Simulation summary

## amorphous indium gallium zinc oxide with an atomic ratio of In:Ga:Zn = 2:1:1, In atom (with a share of the trapped electrons; neighbours O at 2.23, 2.23, 2.23 and 2.25 Å; nearest metal Zn at 2.68 Å; 2.15 Å from the defect) at an O vacancy holding one H (charge -1; as H on metal; the missing O was bonded to 2 In and 2 Zn; nearest metals Zn at 1.5 Å, In at 2.1 Å, In at 2.2 Å, Zn at 2.4 Å and In at 3.4 Å)
LAK on r2SCAN geometries results
remark: such values missed their lab check, which had only other elements; a learned potential made the glass; it may ionize in a larger cell; metals trap two of the electrons, and in HSE06 such forms are almost never as stable as charge +1
¹¹⁵In quadrupolar coupling constant C_Q: 327 MHz
electric field gradient asymmetry parameter: 0.78

## gaseous CrOCl4, name: tetrachlorooxochromium
PBE0-D3(BJ)//ωB97X-D3(BJ) results
remark: not checked against measurements; the double hybrid and the other functionals disagree; not a one-electron transition, so may not be a spectrum's first strong band
EA_v: 4.10 eV

## an isolated pair of neutral Ca and Tc atoms, lowest electronic state found, head-on collision, by centre-of-mass energy
scalar-relativistic LDA results
remark: not checked against measurements
apsis of the collision at 1 eV: 1.684 Å
apsis of the collision at 3 eV: 1.600 Å
apsis of the collision at 10 eV: 1.453 Å
apsis of the collision at 30 eV: 1.266 Å
apsis of the collision at 100 eV: 1.018 Å
apsis of the collision at 300 eV: 0.801 Å

## elemental silicon (Si) [Fd-3m, no. 227], interstitial H at the 30° Shockley partial, Burgers vector 1/6⟨112⟩, line along ⟨110⟩, glide plane (111), core structure: glide set, with its core atoms paired along the line, one defect per 15.4 Å of line
r2SCAN results
shortest interatomic distance from H in the bulk crystal (charge state +1): 1.59 Å
Löwdin atomic charge on H in the bulk (q = +1): -0.11 e

## gas-phase dissociative ionization e⁻ + In(NHMe)3 → In(NHMe)2⁺ + NHMe + 2 e⁻
r2SCAN-D4//ωB97X-D3(BJ) results
remark: not checked against measurements
0 K thermochemical threshold energy: 8.87 eV

## aqueous-phase Si–H hydrolysis of Si(OH)F2-H by H2O, microsolvated by 3 additional waters, in pure water, associative channel
DLPNO-CCSD(T)/CBS//B3LYP-D4 plus ωB97M-V/SMD solvation results
remark: this method missed its lab check
ΔG‡(25 °C, largest rise from reactants or any earlier minimum): 87.1 kJ mol⁻¹
log10 of the per-bond transition state theory rate in s⁻¹ at 25 °C in pure H2O: -2.5

## Cr adatom on a free-standing 1H-MoS2 monolayer with two neighbouring V_S2 column vacancies, top and bottom S missing in each
rev-vdW-DF2 on r2SCAN+rVV10 geometries results
remark: the same calculation in r2SCAN+rVV10 missed its lab check
E_bind at the most favourable binding site, free-atom reference, positive when bound: 3.05 eV
transition-state energy relative to the isolated atom, for passage through the sheet: -1.57 eV
energy of the most strongly bound site measured from the adatom state on the pristine sheet: -1.67 eV
energy of the penetration transition state referenced to the adatom on the pristine sheet: -0.19 eV

## PhSH adsorbed on dried amorphous SiO2, with strained, exposed Si and 1.4 free OH per nm², molecular adsorption, coverage 0.69 nm⁻²
rev-vdW-DF2//r2SCAN+rVV10 results
remark: the same calculation in r2SCAN+rVV10 missed its lab check; one small patch, and a learned potential made the glass; the surface is metastable, as it has a lower form
Ead (negative values indicate attraction to the surface): -1.03 eV

## tBuOH adsorbed on bare α-Al2O3(0001), molecular adsorption, coverage 0.73 nm⁻²
r2SCAN+rVV10 results
Ead (negative values indicate attraction to the surface): -1.88 eV

## SiH4 adsorbate on the clean (110) surface of niobium, coverage 0.81 per nm², reacted: split into SiH (on Nb) and 3 × H (on Nb), 3 Si-H bonds opened
r2SCAN+rVV10 results
net Bader charge on the adsorbate's original atoms: -2.34 e
work function change upon adsorption: 0.00 eV

## scandium trialuminide (Al3Sc) [Pm-3m, no. 221], substitutional Zn on the Al site (ZnAl)
optB86b-vdW on r2SCAN geometries results
remark: not checked against measurements
solution energy of Zn relative to bulk Zn and bulk Al: 0.03 eV

## the reaction SiHCl* → SiCl* + H* on Si-terminated TaSi2(10-12)
r2SCAN+rVV10//rev-vdW-DF2 results
remark: the same calculation in rev-vdW-DF2 missed its lab check
energy barrier for the surface reaction from the adsorbed initial state: 0.02 eV